At the CCSD(T)//ωB97X-D3(BJ) level, the gas-phase dissociative ionization e⁻ + GaH2(OEt) → GaH(OEt) + H⁺ + 2 e⁻ (remark: not checked against measurements) shows a thermodynamic energy threshold E$_{thr}$ at 0 K of 17.01 eV.

At the ωB97M-V//ωB97X-D3(BJ) level, the gas-phase electron-impact dissociative ionization MoBr₂(CO)₃ + e⁻ → Br⁺ + MoBr(CO)₃ + 2e⁻ (remark: not checked against measurements; a ground state's spin is unsure) shows a thermodynamic energy threshold E$_{thr}$ at 0 K of 14.18 eV.

At the ωB97M-V//ωB97X-D3(BJ) level, the gas-phase dissociative electron attachment e⁻ + c-C4H7F → C4H6F⁻ (SMILES F[C]1CCC1) + H (parent molecule: fluorocyclobutane) (remark: not checked against measurements) shows a thermodynamic energy threshold E$_{thr}$ at 0 K of 3.85 eV.

According to CCSD(T)//ωB97X-D3(BJ), the gas-phase ion-pair formation e⁻ + SbCl2(SMe) → SbCl2⁺ + SMe⁻ + e⁻ (remark: not checked against measurements) has a thermodynamic energy threshold E$_{thr}$ at 0 K of 9.01 eV.

At the B2GP-PLYP-D3(BJ)//ωB97X-D3(BJ) level, the gas-phase dipolar dissociation e⁻ + BiH → Bi⁺ + H⁻ + e⁻ (remark: not checked against measurements; an atom's spin-orbit lowering may be too small) shows a thermodynamic energy threshold E$_{thr}$ at 0 K of 8.84 eV.

According to r²SCAN-D4//ωB97X-D3(BJ), gas-phase SH⁺ formation via e⁻ + MoF$_5$(SH) → MoF$_5$ + SH⁺ + 2e⁻ (remark: not checked against measurements) has a thermodynamic energy threshold E$_{thr}$ at 0 K of 12.04 eV.

At the PBE0-D3(BJ)//ωB97X-D3(BJ) level, the gas-phase ion-pair formation e⁻ + tBuNH2 → CH3C(CH2)(CH3)NH2⁺ (rearranged) + H⁻ + e⁻ (parent molecule: tert-butylamine) (remark: not checked against measurements) shows a thermodynamic energy threshold E$_{thr}$ at 0 K of 8.42 eV.

According to CCSD(T)//ωB97X-D3(BJ), the gas-phase dissociative electron attachment e⁻ + MgH(iPr) → MgH⁻ + iPr (remark: not checked against measurements) has a thermodynamic energy threshold E$_{thr}$ at 0 K of 1.36 eV.